{"compound": "hcp Au", "space_group": "P63/mmc", "system": "(11-20) surface, 4.3 Å film", "experimental value": "Au (fcc, Fm-3m): mean surface energy 1.4 J/m²", "method": "EAM (force field)", "surface energy γ [J/m^2]": 1.63}
{"compound": "ScZrPtPd", "space_group": "F-43m", "method": "PBEsol", "K0 [GPa]": 154}